diamond cubic Si [Fd-3m], interstitial Mo, charge +1, spin 1/2, about C3v symmetry, nucleus: Si with 4 Si at 2.34 to 2.46 Å and 1 Mo at 2.44 Å, 2.44 Å from the atom with the most spin, mean of 3 alike
functional: r2SCAN on HSE06 geometries
remark: sensitive to the k-mesh
net spin on the atom (in its Voronoi cell): 0.022 electrons

beta-Si3N4, C_N–C_Si, charge +2, spin 1/2, on the N site with 3 Si at a mean 1.73 Å, about Cs symmetry, nucleus: Si with 4 N at 1.71 to 1.80 Å, 4.1 Å from the atom with the most spin, mean of 2 alike
functional: r2SCAN on HSE06 geometries
net spin on the atom (in its Voronoi cell): 0.005 electrons

4H-SiC [P63mc], F on C's site next to interstitial F, 4H polytype, charge +1, spin 1/2, on the quasi-cubic site of C, about C1 symmetry, nucleus: Si with 4 C at 1.89 to 1.91 Å, 3.26 Å from the atom with the most spin
functional: r2SCAN on HSE06 geometries
remark: probably depends on the cell's size
net spin on the atom (in its Voronoi cell): 0.018 electrons

monoclinic HfO2 [P21/c], Mo_Hf defect, charge 0, spin 1, about C1 symmetry, nucleus: Mo with 7 O at 2.01 to 2.19 Å, part of the defect and with the most spin
functional: PBEsol on HSE06 geometries
net spin on the atom (in its Voronoi cell): 1.520 electrons

α-quartz SiO2 [P3221], Ga on Si's site next to interstitial H, charge +1, spin 1/2, about C1 symmetry, nucleus: Si with 4 O at 1.58 to 1.70 Å, 1.7 Å from the atom with the most spin
functional: DD-PBE0 on HSE06 geometries
remark: HSE06, which gave the structure, may spread the hole too far
net spin on the atom (in its Voronoi cell): -0.012 electrons

orthorhombic Si2N2O [Cmc21], V_Si defect, charge +1, spin 1/2, about C1 symmetry, nucleus: Si with 1 O at 1.64 Å and 3 N at 1.70 to 1.72 Å, 1.64 Å from the atom with the most spin
functional: DD-PBE0 on HSE06 geometries
remark: the state is in doubt
net spin on the atom (in its Voronoi cell): -0.016 electrons